SrPrCuTe3 (space group Cmcm, #63) was studied in r2SCAN+rVV10, where its m*h,∥c equals 0.33 m_e, its m*h,a equals 0.79 m_e and its mh* along b equals 1.3 m_e.

Na2MnGeBr6 (space group R3, #146) was studied in r2SCAN+U+rVV10, where its ab-plane hole mass equals 2.4 m_e and its m*h,∥c equals 2.0 m_e.

Within r2SCAN+rVV10, Fr5AgSb2 (space group R-3m) is found to have an ab-plane hole mass of 0.81 m_e and a m*h,∥c of 0.88 m_e.

La5GaSe8 (space group I-4) was studied in r2SCAN+rVV10, where its ab-plane hole mass equals 0.58 m_e and its m*h,∥c equals 3.6 m_e.

Within r2SCAN+U, MgMnFeO4 (space group P4122, #91) is found to have an ab-plane hole mass of 12 m_e and a m*h,∥c of 7.4 m_e.

Li5CrBr8 (space group Cmmm, #65) was studied in r2SCAN+U, where its mh* along b equals 2.0 m_e, its m*h,a equals 3.3 m_e and its m*h,∥c equals 4.0 m_e.

Within r2SCAN, Be3(AsO4)2·2H2O (space group C2/c, #15) is found to have a mh* along b of 2.0 m_e, a hole effective mass at 6° from the normal to the ab plane of 4.5 m_e and a hole effective mass at 6° from the a axis of 17 m_e.

Cu2ZnSiSe2S2 (space group C2, #5) was studied in r2SCAN, where its valence-band hole effective mass at an angle of 4° to the reciprocal axis a* equals 0.88 m_e, its m* of holes at 4° from the c-axis equals 0.95 m_e and its mh* along b equals 0.99 m_e.

Within r2SCAN, KMn5S8 (space group P-1) is found to have a valence-band hole effective mass at an angle of 23° to the reciprocal axis a* of 1.1 m_e, a hole mass mh at 4 degrees from [10−1] of 2.2 m_e and a hole effective mass mh* at 11° from [010] of 4.8 m_e.

Within r2SCAN+U, Na5Cr(PO4)2F2 (space group P-3) is found to have an ab-plane hole mass of 25 m_e.

Within r2SCAN+U+rVV10, Cs2MoCl4F2 (space group C2/m, #12) is found to have a mh* along b of 12 m_e and a m*h,a of 13 m_e.

Within r2SCAN+rVV10, C6H2ClLi2N9 (space group P1, #1) is found to have a hole mass mh at 21 degrees from [11−1] of 3.0 m_e, a hole mass mh at 6 degrees from [1−11] of 6.7 m_e and a hole mass mh at 4 degrees from [011] of 27 m_e.

κ-aluminum(III) oxide was studied in r2SCAN, where its m*h,∥c equals 6.2 m_e, its m*h,a equals 10 m_e and its mh* along b equals 12 m_e.

Sr3CoRuO6 (space group C2/c, #15) was studied in r2SCAN+U, where its mh* along b equals 8.9 m_e and its valence-band hole effective mass at an angle of 2° to the reciprocal axis a* equals 10 m_e.

Within r2SCAN, K3Nb3Si2O13 (space group P-62c, #190) is found to have an ab-plane hole mass of 16 m_e and a m*h,∥c of 1.7 m_e.

Within r2SCAN+U, ZnMnO(PO4) (space group C2/c, #15) is found to have a m* of holes at 2° from the c-axis of 1.7 m_e, a valence-band hole effective mass at an angle of 2° to the reciprocal axis a* of 4.5 m_e and a mh* along b of 4.6 m_e.

Within r2SCAN, AgCuF6 (space group R-3, #148) is found to have an ab-plane hole mass of 1.9 m_e and a m*h,∥c of 2.9 m_e.

MgHg3Te4 (space group I-42m) was studied in r2SCAN+rVV10, where its ab-plane hole mass equals 0.58 m_e and its m*h,∥c equals 0.58 m_e.

BaDy2CoO5 (space group Pnma, #62) was studied in r2SCAN+U, where its m*h,a equals 26 m_e and its mh* along b equals 40 m_e.

Within r2SCAN, AuScSnSeS2 (space group Cmcm, #63) is found to have a mh* along b of 0.19 m_e, a m*h,a of 0.47 m_e and a m*h,∥c of 2.7 m_e.

Within r2SCAN, ScSbO4 (space group P21/c, #14) is found to have a mh* along b of 1.8 m_e, a hole mass mh at 7 degrees from [10−1] of 1.9 m_e and a hole mass mh at 7 degrees from [101] of 2.1 m_e.

Na2CaHgF6 (space group R3, #146) was studied in r2SCAN, where its ab-plane hole mass equals 16 m_e and its m*h,∥c equals 8.6 m_e.

Within r2SCAN, K4As2O5 (space group Cm, #8) is found to have a hole effective mass at 19° from the a axis of 4.1 m_e, a hole effective mass at 19° from the normal to the ab plane of 7.2 m_e and a mh* along b of 8.9 m_e.

Within r2SCAN, MgInF5 (space group C2/c, #15) is found to have a valence-band hole effective mass at an angle of 6° to the reciprocal axis a* of 3.4 m_e, a mh* along b of 8.0 m_e and a m* of holes at 6° from the c-axis of 19 m_e.